Simulation summary

r²SCAN+rVV10 predicts that a-HfSiYOx (Hf:Si:Y = 59:29:12) (remark: a learned potential made the glass; this method failed its lab check; its conductivities tend to be low) has an AF thermal conductivity at 600 K of 0.834 W/(m K). r²SCAN+rVV10 predicts that a-In–Sn–Te–Se (11 at.% In, 7 at.% Sn, 30 at.% Te and 52 at.% Se) (remark: a learned potential made the glass; this method failed its lab check; its conductivities tend to be low) has an AF thermal conductivity at 100 K of 0.140 W/(m K), an AF thermal conductivity at 150 K of 0.146 W/(m K), an AF thermal conductivity at 200 K of 0.149 W/(m K), an AF thermal conductivity at 250 K of 0.150 W/(m K), an AF thermal conductivity at 400 K of 0.152 W/(m K) and an AF thermal conductivity at 500 K of 0.152 W/(m K). r²SCAN+rVV10 predicts that a-Ge–As–Te (26 at.% Ge, 30 at.% As and 44 at.% Te) (remark: a learned potential made the glass; this method failed its lab check; its conductivities tend to be low) has an AF thermal conductivity at 100 K of 0.132 W/(m K), an AF thermal conductivity at 150 K of 0.138 W/(m K), an AF thermal conductivity at 200 K of 0.141 W/(m K), an AF thermal conductivity at 250 K of 0.142 W/(m K), an AF thermal conductivity at 400 K of 0.143 W/(m K) and an AF thermal conductivity at 500 K of 0.144 W/(m K). r²SCAN+rVV10 predicts that a-SiMgOx (Si:Mg = 66:34) (remark: a learned potential made the glass; this method failed its lab check; its conductivities tend to be low) has an AF thermal conductivity at 100 K of 0.474 W/(m K), an AF thermal conductivity at 150 K of 0.676 W/(m K), an AF thermal conductivity at 200 K of 0.816 W/(m K), an AF thermal conductivity at 250 K of 0.915 W/(m K), an AF thermal conductivity at 400 K of 1.08 W/(m K) and an AF thermal conductivity at 500 K of 1.14 W/(m K). r²SCAN+rVV10 gives a-HfSiAlYOx (Hf:Si:Al:Y = 31:25:22:22) (remark: a learned potential made the glass; this method failed its lab check; its conductivities tend to be low) an AF thermal conductivity at 600 K of 0.930 W/(m K). r²SCAN+rVV10 predicts that a-Si₀.₃₅₁C₀.₆₄₉:H (6 at.% H, density 2.788 g/cm³) (remark: a learned potential made the glass; this method failed its lab check; its conductivities tend to be low) has an AF thermal conductivity at 100 K of 0.498 W/(m K), an AF thermal conductivity at 150 K of 0.804 W/(m K), an AF thermal conductivity at 200 K of 1.03 W/(m K), an AF thermal conductivity at 250 K of 1.18 W/(m K), an AF thermal conductivity at 400 K of 1.42 W/(m K) and an AF thermal conductivity at 500 K of 1.49 W/(m K). r²SCAN+rVV10 gives a-SiKZnOx (Si:K:Zn = 50:30:20) (remark: a learned potential made the glass; the cells have voids; this method failed its lab check; its conductivities tend to be low) an AF thermal conductivity at 600 K of 0.612 W/(m K). r²SCAN+rVV10 gives amorphous La60Zr40 oxynitride with 5% N (remark: a learned potential made the glass; this method failed its lab check; its conductivities tend to be low) an AF thermal conductivity at 100 K of 0.419 W/(m K), an AF thermal conductivity at 150 K of 0.562 W/(m K), an AF thermal conductivity at 200 K of 0.658 W/(m K), an AF thermal conductivity at 250 K of 0.721 W/(m K), an AF thermal conductivity at 400 K of 0.814 W/(m K) and an AF thermal conductivity at 500 K of 0.841 W/(m K). r²SCAN+rVV10 gives a-SiMgAlOx (Si:Mg:Al = 53:30:17) (remark: a learned potential made the glass; this method failed its lab check; its conductivities tend to be low) an AF thermal conductivity at 100 K of 0.494 W/(m K), an AF thermal conductivity at 150 K of 0.709 W/(m K), an AF thermal conductivity at 200 K of 0.859 W/(m K), an AF thermal conductivity at 250 K of 0.965 W/(m K), an AF thermal conductivity at 400 K of 1.14 W/(m K) and an AF thermal conductivity at 500 K of 1.20 W/(m K). r²SCAN+rVV10 gives a-Ge–Si–Se–S (14 at.% Ge, 20 at.% Si, 50 at.% Se and 16 at.% S) (remark: a learned potential made the glass; this method failed its lab check; its conductivities tend to be low) an AF thermal conductivity at 100 K of 0.127 W/(m K), an AF thermal conductivity at 150 K of 0.138 W/(m K), an AF thermal conductivity at 200 K of 0.144 W/(m K), an AF thermal conductivity at 250 K of 0.148 W/(m K), an AF thermal conductivity at 400 K of 0.152 W/(m K) and an AF thermal conductivity at 500 K of 0.153 W/(m K). r²SCAN+rVV10 gives a-Si₀.₈₄₉N₀.₁₅₁:H (7 at.% H, density 2.344 g/cm³) (remark: a learned potential made the glass; this method failed its lab check; its conductivities tend to be low) an AF thermal conductivity at 100 K of 0.413 W/(m K), an AF thermal conductivity at 150 K of 0.553 W/(m K), an AF thermal conductivity at 200 K of 0.634 W/(m K), an AF thermal conductivity at 250 K of 0.684 W/(m K), an AF thermal conductivity at 400 K of 0.750 W/(m K) and an AF thermal conductivity at 500 K of 0.768 W/(m K). r²SCAN+rVV10 gives a-Si₀.₈₉₂N₀.₁₀₈:H (7 at.% H, density 2.191 g/cm³) (remark: a learned potential made the glass; this method failed its lab check; its conductivities tend to be low) an AF thermal conductivity at 600 K of 0.726 W/(m K).